First-principles data

| Formula | Space group | Case | Theory | Result |
|---|---|---|---|---|
| Nb3Ti2Mo | Amm2 | - | DFT (PBEsol) | bulk modulus 166 GPa |
| RbCo2P2 | I4/mmm | - | BLYP | density of states within about 0.2 eV of the Fermi level 0.696 states/eV per atom |
| Fe2Rh4SnPb | Cmmm | - | DFT (PBEsol) | formation energy -0.11 eV per atom |
| Nb6RhAu | Pm-3 | - | hybrid DFT (HSE06) | calculated band gap 0.00 eV |
| ordered Cd0.2Hg0.8Se | Imm2 | - | r2SCAN0 | calculated smallest direct gap 0.832 eV |
| SrPtBi2 | Cmmm | - | hybrid DFT (HSE06) | bulk modulus 51 GPa |
| Cs3Au3P2 | R-3m | ε_[11-20] = +2.25%, uniaxial | DFT (PBEsol) | lowest optical phonon at the zone centre (negative if imaginary) 31.40 cm⁻¹ |
| Sc2InY3N6 | P-3m1 | - | DFT (r2SCAN) | density 5.804 g/cm³; mean distance to the nearest neighbour 2.348 Å; lattice constant a 3.360 Å; lattice constant c 16.26 Å; mean distance from the Y site to its 6 nearest neighbours 2.398 Å |
| TaMoSi2As2 | P4mm | - | PET-OMAD-S (machine-learned potential) | bulk modulus 161 GPa |
| Sc2Al3Ge | R-3m | - | OFR2 | volume 17.4 Å³ per atom |
| NiAg7 | Fm-3m | - | DFT (LDA) | calculated band gap 0.00 eV |
| LaGaSe2 | P21 | under an applied pressure of 1 GPa | HISS+SOC | calculated smallest direct gap 1.512 eV |